{"formula": "zinc-blende ZnSe", "sg": "F-43m", "case": "N on Se's site next to a vacancy of Se, charge -1, atom: N with 4 Zn at 1.91 to 1.98 Å, part of the defect", "xc": "PBEsol ΔSCF on r²SCAN geometries", "remark": "such values missed their lab check", "N 1s core-level binding energy shift relative to substitutional N on the Se site in charge state -1 [eV]": 0.12}
{"formula": "GaN(0001) with its top Ga layer fully capped by OH and H2O in a 3:1 ratio", "case": "N atom (in C6H8N, which has no bond to the surface; bonded to 3 H and C; donating 3 H bonds to O) of reacted aniline (turned into C6H8N (with H from the slab, with no bond to the surface)), areal coverage of 0.95 per square nanometer", "xc": "PBEsol ΔSCF on r²SCAN+rVV10 geometries", "remark": "not checked against measurements; the slab has an unscreened polarization field; the surface is metastable, as it has a lower form; other products may be lower", "N 1s binding energy shift relative to N bonded to 2 H and C in gas-phase aniline [eV]": 0.08}
{"formula": "hexagonal boron nitride", "case": "pair made of an interstitial H atom and a Si-on-B substitution, at the measured lattice, charge 0, atom: N with 2 B at 1.43 Å and 1 Si at 1.68 Å, 1.7 Å from the defect", "xc": "HSE06 ΔSCF on r²SCAN geometries", "remark": "such values missed their lab check", "N 1s core-electron binding energy shift (ΔCEBE) relative to the pristine lattice [eV]": -0.37}
{"formula": "uncovered (100) face of Si0.5Ge0.5, reconstructed into asymmetric dimers with primitive (2×2) periodicity", "case": "N atom (bonded to 2 H and N, and to Si of the surface) of intact adsorbed N2H4, areal coverage of 0.82 per square nanometer", "xc": "HSE06 ΔSCF on r²SCAN+rVV10 geometries", "remark": "not checked against measurements; one random arrangement of the alloy", "N 1s BE shift (reference: N attached to N and 2 H in N2H4 vapor) [eV]": 1.01}
{"formula": "Si3N4/Si(111)", "case": "N atom (bonded to 3 Si at 1.76 to 1.77 Å; 3.4 Å from the defect's centre; 0.7 Å into the amorphous Si3N4 from the interface) at an N vacancy (charge 0; spin moment 1 μB; 1.2 Å into the amorphous Si3N4 from the interface) in a stack", "xc": "HSE06 ΔSCF", "remark": "atoms' shifts narrowly missed their lab check; one small model of the interface; the mean of any spin-split line", "N 1s chemical shift from the average binding energy in the bulk-like region of the amorphous Si3N4 in the absence of the defect [eV]": -0.40}
{"formula": "bare W(110) surface", "case": "N atom (in C2H6N; bonded to 2 C, and to 2 W of the surface) of the adsorbed product of the step Ta(NMe2)5 → Ta(NMe2)4* + NMe2*, areal coverage of 0.88 per square nanometer", "xc": "RPBE ΔSCF on r²SCAN+rVV10 geometries", "remark": "not checked against measurements; the product may have lower forms", "core-level N 1s binding-energy shift (relative to N bonded to 2 C and Ta in gaseous Ta(NMe2)5, a mean over 5 such atoms, after adding the adsorbate-free surface's work function) [eV]": 0.66}
{"formula": "MgO(100) (clean surface)", "case": "N atom (bonded to 2 C and Sn, and to Mg of the surface; one of 3 alike) of intact adsorbed Sn(NMe2)4, areal coverage of 0.71 per square nanometer", "xc": "PBEsol ΔSCF on r²SCAN+rVV10 geometries", "remark": "not checked against measurements", "N 1s core-level shift relative to N bonded to 2 C and Sn in gas-phase Sn(NMe2)4 [eV]": -0.65}
{"formula": "Al2O3/GaN(0001) interface", "case": "N atom (bonded to 3 Ga at 1.84 to 1.87 Å; 2.0 Å from the defect's centre; 4.2 Å into the GaN from the interface at the Ga face (0001) of GaN) at a Ga vacancy (charge +2; spin moment 1 μB; 3.4 Å into the GaN from the interface at the Ga face (0001) of GaN) in a stack", "xc": "r²SCAN ΔSCF on HSE06 geometries", "remark": "atoms' shifts narrowly missed their lab check; one small model of the interface; the glass has partly ordered; the mean of any spin-split line; includes a wider rearrangement of the stack; atoms move off their sites; not converged with the cell's size", "shift in the nitrogen 1s core-electron binding energy from its mean inside the pristine GaN [eV]": -1.23}